compound  space group  system  method  remark  result
Co2 Pd5 Sn1  I4/mmm  -  MS-B86bl  doubtful: it includes the strain energy of another functional's geometry  enthalpy of formation -0.23 eV atom⁻¹
Zr2Mo3WO16  P1  -0.5% biaxial strain in the (001) plane  TPSS  -  theoretical minimum direct energy gap 3.150 eV
delafossite ScCuO2  R-3m  +4.5% biaxial strain in the (0001) plane  CHGNet 0.3.0 (machine-learned potential)  -  strain energy 27.47 meV atom⁻¹; half-trace of the in-plane stress tensor (compression negative) 7.225 GPa
Fe1 Ga5 La1  P4/mmm  -  PBEsol  not the ground state; doubtful; without LO-TO splitting  top zone-centre optical mode 244 cm⁻¹
C1 Cr2 Sc2 Si2  C2/m  at 4 GPa  r2SCAN  -  volume 13.9 Å3/atom
As4 Ga8 N3 Sb1  P3m1  -  vdW-DF-C09  doubtful: it includes the strain energy of another functional's geometry  enthalpy of formation -0.10 eV atom⁻¹
O6 Sn1 V2  C2/c  -  PET-OMat-S (machine-learned potential)  -  Voigt–Reuss–Hill shear modulus 37.47 GPa; aggregate Young's modulus Y (VRH) 98.66 GPa; Hill-averaged Poisson ratio 0.317; aggregate compressional wave velocity V_P 5.319 km s⁻¹; v_t (polycrystal) 2.756 km s⁻¹; Debye temperature derived from elastic moduli 403.0 K
Cu5 Mg1 Sn1  P4/mmm  -  r2SCAN  -  optical reflectance for 589 nm light 80.56 %; 589 nm refractive index 0.944; imaginary part of the refractive index at 589 nm 3.957; 193 nm refractive index 0.834; imaginary part of the refractive index at 193 nm 1.765